DFT results

With r2SCAN+SOC, we obtain for Ba3HfZr2Sb6 (C2/m) an E_form of -1.0 eV/atom.
Calculations on trigonal NbWSi3C5 (P3m1) with SevenNet-l3i5 (machine-learned potential) yield an E_form of 0.0 eV/atom.
Calculations on Ir4In3Pb3 (P2/m) with DFT-LDA (remark: doubtful: it includes the strain energy of another functional's geometry) yield an E_form of 0.1 eV/atom.
With HSE06 hybrid DFT, we obtain for trigonal PbSi5CGe5 (P3m1) (remark: doubtful: it includes the strain energy of another functional's geometry) an E_form of 0.3 eV/atom.
With DFT-LDA, we obtain for LaNaSeSO8 (P3m1) (remark: doubtful: it includes the strain energy of another functional's geometry) an E_form of -2.1 eV/atom.
With PBEsol+D3(BJ), we obtain for trigonal Li7Ag2 (P-31m) (remark: doubtful: it includes the strain energy of another functional's geometry) an E_form of -0.1 eV/atom.
With SCAN, we obtain for monoclinic Cd3SbBr3 (Pm) (remark: doubtful: it includes the strain energy of another functional's geometry) an E_form of -0.7 eV/atom.
Calculations on trigonal CsGeBiCl6 (P312) with DFT (PBEsol) yield an E_form of -1.2 eV/atom.
With rVV10, we obtain for C14H20AuF12N2O2 (P2/c) an E_form of -0.7 eV/atom.
Calculations on MgV2ZrO6 (R3) (spins ferromagnetic) with WC yield an E_form of -2.7 eV/atom.
Calculations on SrPtSn2 (Cmcm) with DFT (PBEsol) yield an E_form of -0.8 eV/atom.
Calculations on tetragonal Sr2Pd3MgBi4 (P-4m2) with DFT (PBEsol) yield an E_form of -0.6 eV/atom.
With HSE06 hybrid DFT, we obtain for Si2H2Cl4 (P21/c) (remark: doubtful: it includes the strain energy of another functional's geometry) an E_form of -0.8 eV/atom.
Calculations on trigonal MnAs2O6 (P-31m) with DFT-LDA (remark: doubtful: it includes the strain energy of another functional's geometry) yield an E_form of -1.4 eV/atom.
Calculations on tetragonal PoCl2 (P4/mmm) (input structure in space group P4/mmm) with DFT-LDA yield an E_form of -0.4 eV/atom.
With SevenNet-0 (machine-learned potential), we obtain for monoclinic Cd4HgO5 (C2/m) an E_form of -0.9 eV/atom.
Calculations on rhombohedral In3Al2P5 (R-3m) with vdW-DF-cx (remark: doubtful: it includes the strain energy of another functional's geometry) yield an E_form of -0.2 eV/atom.
With r2SCAN meta-GGA, we obtain for monoclinic CaSb4 (P21/c) an E_form of -0.4 eV/atom.
Calculations on rhombohedral Sc2NiAlO6 (R3) with mBEEF (remark: doubtful: it includes the strain energy of another functional's geometry) yield an E_form of -2.9 eV/atom.
With r2SCAN meta-GGA, we obtain for trigonal Hg2Mg2SeTe3 (P3m1) an E_form of -0.6 eV/atom.
With TM, we obtain for orthorhombic V3PbC (Cmcm) (remark: doubtful: it includes the strain energy of another functional's geometry) an E_form of -0.2 eV/atom.
With rMS-RPBEl, we obtain for trigonal Ti2Nb3MoC4 (P3m1) an E_form of -0.4 eV/atom.
Calculations on rhombohedral TaNb6Co6 (R-3m) with DFT (PBEsol) yield an E_form of -0.2 eV/atom.
With DFT (PBEsol), we obtain for tetragonal Co2N (P42/mnm) (remark: doubtful: two programs disagree under PBEsol) an E_form of -0.1 eV/atom.
With rev-vdW-DF2, we obtain for orthorhombic Ga3B5N6As2 (Pmm2) an E_form of 0.0 eV/atom.
With PET-OMAD-S (machine-learned potential), we obtain for Na2MgZrSeS3 (C2/m) (C2/m order with 50% unlike pairs) an E_form of -1.4 eV/atom.
Calculations on monoclinic MoSe2 (C2/m) with DFT-LDA (remark: doubtful: it includes the strain energy of another functional's geometry) yield an E_form of -0.6 eV/atom. As measured, MoSe2 (P63/mmc) has a formation enthalpy of -234.4 kJ/mol (298 K, fluorine combustion calorimetry).
Calculations on orthorhombic Cs2CdSi (Cmcm) with DFT-LDA (remark: doubtful: it includes the strain energy of another functional's geometry) yield an E_form of -0.1 eV/atom.
With HSE06 hybrid DFT, we obtain for monoclinic ZnAl2SnN4 (Cm) an E_form of -0.7 eV/atom.
With PET-OMAD-S (machine-learned potential), we obtain for PtHg4Cu3 (Pmmm) an E_form of 0.1 eV/atom.
With DFT (PBEsol), we obtain for cubic TaCo2 (Fd-3m) (FM spin arrangement) an E_form of -0.3 eV/atom.
With HSE06 hybrid DFT, we obtain for tetragonal MgNb2Pt9 (P4/mmm) an E_form of -0.8 eV/atom.